DFT results

When the recoil ejection of MoO from the surface of monolayer of MoS2, then modified (S replaced by 2 O: 8.6 per nm²) (collective outward surface-normal recoil of 11.96 eV on MoO with its co-shared ligands, 3 Mo-S, 3 Mo-O and 1 O-Mo substrate bonds, Mo 3.35 Å below the highest atom, 1.40 nm² cell, 0 K, one trajectory, ejecta = kicked atoms and ligands that came along, less those that separated) is calculated with r2SCAN molecular dynamics, the restoring force on the departing fragment at 13.24 fs is 5.02 eV/Å, the restoring force on the departing fragment at 24.29 fs is 3.31 eV/Å, the restoring force on the departing fragment at 39.13 fs is 2.53 eV/Å, the restoring force on the departing fragment at 55.26 fs is 3.49 eV/Å, the restoring force on the departing fragment at 71.91 fs is 3.05 eV/Å and the restoring force on the departing fragment at 95.89 fs is 2.62 eV/Å. We ran r2SCAN molecular dynamics on the recoil ejection of Si(CH3)2 from the surface of a-SiO2 bearing 4.1 Si–CH3 groups per nm² (15.83 eV recoil of Si(CH3)2 as a whole along the outward surface normal, 2 Si-O bonds to the surface, Si 2.64 Å below the highest atom, 1.45 nm² cell, 0 K, single trajectory, departing fragment = kicked atoms plus any ligands still attached, minus any atoms that broke away) (remark: a learned potential made the glass) and found that its restoring force on the departing fragment at 7.45 fs is 5.59 eV/Å, its restoring force on the departing fragment at 15.94 fs is 5.94 eV/Å, its restoring force on the departing fragment at 24.02 fs is 5.07 eV/Å, its restoring force on the departing fragment at 35.1 fs is 1.73 eV/Å, its restoring force on the departing fragment at 46.32 fs is 1.77 eV/Å and its restoring force on the departing fragment at 57.96 fs is 3.34 eV/Å. We ran r2SCAN molecular dynamics on the recoil ejection of Hf from the surface of hydroxylated m-HfO2(-111) (terminal OH: 2.3 nm⁻², bridging OH: 2.3 nm⁻²) with 0.8 nm⁻² Cl replacing OH (kick along the outward normal to the Hf atom, which has 6 Hf-O and 1 Hf-Cl bonds to the surface and lies 1.91 Å below the highest atom, 1.31 nm² cell at 0 K, one trajectory after a recoil of 23.75 eV, the departing fragment being the kicked atoms with any ligands that hung on them, less any that have broken away) and found that its restoring force on the departing fragment at 126.85 fs is 1.39 eV/Å, its restoring force on the departing fragment at 176.4 fs is -3.01 eV/Å and its restoring force on the departing fragment at 207.65 fs is -2.79 eV/Å.